DFT results

reaction Al(C2H5)2(EtCp)* → Al(C2H5)2* + (EtCp)* on Al/Ni-terminated NiAl(110)
functional: harmonic transition-state theory on optB88-vdW//rev-vdW-DF2
remark: the same calculation in rev-vdW-DF2 missed its lab check on barriers; only an estimate, as no saddle converged
log10 of the reverse rate constant in s⁻¹ at 300 °C, per site at unit coverages: 7.4
log10 of the reaction probability per gas-surface collision at 300 °C: 0.0

ZnGaInO₄ (space group P2/m), phosphorus atom occupying an oxygen lattice site, cation-ordered structure, O site coordinated by 2 Ga + 2 Zn (mean distance 2.03 Å), total magnetic moment 1 μB for q = +2 and 0 μB for q = +1
functional: r2SCAN meta-GGA
remark: one charge is never the lowest (negative U); such energies were too low in their lab check
vertical emission energy for recombination of a conduction band electron with the defect in charge state +2: 0.47 eV
E_abs for hole photoemission to the valence band from q = +2 (vertical): 1.32 eV

HCl/α-cristobalite SiO₂(101) with 4.9 NH₂ nm⁻², undissociated, 0.61 molecules/nm²
functional: HSE06-D3//r²SCAN+rVV10
remark: not checked against measurements; the surface is metastable, as it has a lower form; at best metastable, as a reacted form is lower in r2SCAN+rVV10
adsorbate binding energy E_b (more negative = stronger binding): -0.44 eV

inverse spinel SnZn₂O₄ (space group P4₁22), sodium in an interstitial position
functional: r²SCAN with HSE06 band edges
remark: a lower state may be missing
highest stable charge state: 1 e
minimum stable charge q_min: 0.00 e

an extra In atom in fluorosilicate glass (SiOF) with 7% F, charge 0, mean over cells' lowest sites
functional: r2SCAN meta-GGA
remark: the glass is a bond-switching model
atoms-in-molecules (AIM) charge on In: 0.19 e
total spin magnetic moment: 1 Bohr magnetons

solute Ti at a Σ = 3 (110) twist boundary in BCC Mo, 0.84 nm² per solute atom
functional: RPBE
remark: only its sign in r2SCAN was checked against measurements
change in Griffith work of interfacial separation per solute atom (Rice-Wang, negative if embrittling), solute at the energetically preferred site on either fracture surface: -0.19 eV

Al₃Nb (space group I4/mmm), (101) surface, outer planes as cut: Al/Al/Nb/Al at depths of 0.0/0.9/1.8/2.6 Å, axes: 3.8 × 3.8 × 8.6 Å
functional: optB88-vdW//rev-vdW-DF2
remark: not checked against measurements
surface energy γ (at mid-range chemical potentials): 1.87 J m-2

gaseous Se(OH), name: hydroxoselenium
functional: r²SCAN-D4//ωB97X-D3(BJ)
remark: not checked against measurements
IE_v: 9.19 eV
adiabatic IP: 9.08 eV
VEA: 1.47 eV
adiabatic electron affinity (AEA): 1.67 eV
E(neutral) − E(anion) at the anion's equilibrium geometry: 1.77 eV

bond scission of adsorbed SiBrN(CH₃)₂ that gives N(CH₃)₂* and SiBr* on Si-terminated MoSi₂(112) with the tetragonal crystal structure
functional: rev-vdW-DF2
N-Si separation at the saddle point for the dissociating bond: 2.49 Å
magnitude of the TS imaginary frequency with the slab atoms held fixed: 42 1/cm
total net Bader charge of the adsorbed species in the TS geometry: -0.76 e
ZPE difference between transition state and initial state: -0.04 eV

Zn₂V₃N (space group P4₁32), crystal structure from r2SCAN
functional: LAK
specific Sharvin conductance, (001) plane: 0.164 ×10¹⁵ S/m²
specific Sharvin conductance, (110) plane: 0.159 ×10¹⁵ S/m²
specific Sharvin conductance, (111) plane: 0.160 ×10¹⁵ S/m²

β-Si₃N₄, zinc atom occupying a silicon lattice site, net charge -2 e
functional: r2SCAN meta-GGA
remark: such values missed their lab check; the frozen core may make Si's shifts 10 to 20% too large
initial-state Si 2p core-level binding-energy shift relative to the perfect crystal, averaged over 2 atoms 2.9 Å from the defect center: -1.47 eV
initial-state Si 2p core-level binding-energy shift relative to the perfect crystal, averaged over 3 atoms 3.0 Å from the defect center: -1.42 eV
initial-state Si 2p core-level binding-energy shift relative to the perfect crystal, averaged over 3 atoms 3.1 Å from the defect center: -1.44 eV

ZrO₂:Er (Pca2₁, 12.5% cation-site substitution, 3.12% of O sites vacant for charge balance), zero stress, single Zr₂₈Er₄O₆₂ SQS, single domain, axis 1 ∥ long axis, axis 3 ∥ P (fluorite reference)
functional: DFT (PBEsol)
remark: not checked against measurements; a more distorted form of the stress-free polar phase is lower
piezoelectric tensor component e33: -1.00 C/m²
piezoelectric tensor component e31: -0.39 C/m²
piezoelectric tensor component e32: -1.19 C/m²
piezoelectric tensor component e15: 0.01 C/m²
piezoelectric tensor component e24: 0.79 C/m²

Ru (space group P63/mmc), randomly placed interstitial N atoms, 3.1 per 100 lattice sites
functional: LDA on PBEsol geometries
density of states at the Fermi level: 0.82 states/(eV atom)

wz-AlN:Zn,Hf with 16.7% Zn and 16.7% Hf as percentages of all cation sites, (0001) film, -2% epitaxial strain, one Al₃₂Zn₈Hf₈N₄₈ SQS supercell
functional: HSE06 on r²SCAN+rVV10 geometries
remark: this method missed its lab check
calculated bandgap energy (counting any defect levels): 3.01 eV

bare anatase TiO2(101), ordered monolayer of the phosphonic acid C18H39O3P (R-PO(OH)2 → RPO3H* + H*, R = octadecyl, H* on a surface anion), 3.45 molecules per nm², 2 per cell
functional: rev-vdW-DF2
remark: this kind of calculation missed its lab check; such changes were mostly too negative
work function shift ΔΦ on coating (vacuum-level step, excluding band bending): -1.32 eV

amorphous In-Ga-Zn oxide (In:Ga:Zn = 1:4:1), O atom (bonded to 1 In, 1 Ga and 2 Zn; 2.62 Å from the defect) at interstitial H (charge -1; as H on metal; nearest metals Ga at 1.6 Å, Zn at 2.5 Å, Ga at 2.7 Å, In at 2.9 Å and In at 3.3 Å)
functional: r2SCAN meta-GGA
remark: such values missed their lab check; a learned potential made the glass; usually not the lowest form at this charge
¹⁷O C_Q: -3.27 MHz
asymmetry parameter of the nuclear quadrupole interaction: 0.65

hydroxylated monoclinic ZrO2(-111), with 4.5 bridging OH per nm², reaction O-H* + MoO2Cl2 → O-MoO2Cl* + HCl, 1.33 nm² cell, gas at 10 Pa
functional: transition-state theory on HSE06-D3(BJ)//r²SCAN+rVV10
remark: not checked against measurements
Arrhenius activation energy for desorption of the gaseous product at 250 °C: 0.63 eV
log10 of the desorption rate constant of the gaseous product in s⁻¹ at 250 °C: 9.3

(0001)-oriented WZ AlN between two shorted SrVO₃(001) electrodes terminated by VO₂ planes, abrupt single-domain model, 8 cation planes across the film, cubic perovskite SrVO₃ lattice-matched to the film by strain
functional: r²SCAN+rVV10
remark: not checked against measurements; an electrode reconstructed; sensitive to spin
displacement field D in the middle of the film: 126.5 μC cm⁻²

Ca-doped SrTiO₃ perovskite (4 Ca replacing Sr per 8 f.u.), epitaxial (001) film, in-plane biaxial strain of +1%, single quasirandom supercell in space group Pm, a ≤ b in pseudocubic notation
functional: DFT-LDA
remark: not checked against measurements; the perovskite cell's tilts and polarity may come from its cation order; for one orientation of the dopants; the cell is polar, so this may be a frozen ferroelectric's response; omits the quantum motion that keeps real SrTiO3 non-polar; includes local shifts around the defects
ionic polarization P_ion (nominal charges): 29.3 μC cm⁻²

gas-phase dissociation OsCp → Os + Cp
functional: r²SCAN-D4//ωB97X-D3(BJ)
remark: not checked against measurements; a structure keeps a stray imaginary mode
energy required to break the bond at T = 0 K: 3.50 eV

Si0.5Ge0.5(100)-(2×1), with one H on each dimer atom, band of the bend of GeH bonded to Ge and two Si (2 modes per cell) at the reacting site before the step Si-H* + HfCl4 → Si-HfCl3* + HCl, 1.2 nm² cell
functional: r²SCAN+rVV10
remark: one random arrangement of the alloy
intensity-weighted mean harmonic frequency: 561 1/cm
ν̃_harm with H replaced by ²H: 400 1/cm

bare Co(0001), reaction HfCl4 → HfCl3* + Cl* at a full inhibitor layer of ethanol (bound by EtOH → C2H5O* + ½ H2; 5.4 per nm²), less one molecule per cell,, 1.47 nm² cell
functional: rev-vdW-DF2//r²SCAN+rVV10
remark: not checked against measurements; the inhibitors move aside, over an unknown barrier; the reference layer relaxed to a lower form
adsorbed-product state energy with respect to the isolated reactants: -1.32 eV

Si(CH₃)(CHCH₂)(ads) on Cu(111)
functional: rev-vdW-DF2
net charge of the adsorbed species by Bader analysis: 0.17 e
adsorption-induced work function change at a coverage of one adsorbate per 0.9 nm²: -0.78 eV
largest harmonic frequency of the adsorbed species: 3078 1/cm

reactant complex (RC) for the insertion reaction RhH(CO)₄ + SiH₂ → Rh(SiH₃)(CO)₄ in the gas phase, singlet spin state
functional: ωB97M-V//ωB97X-D3(BJ)
remark: not checked against measurements
enthalpy minus the summed enthalpies of the isolated reactants, all at 298 K: -54.9 kJ/mol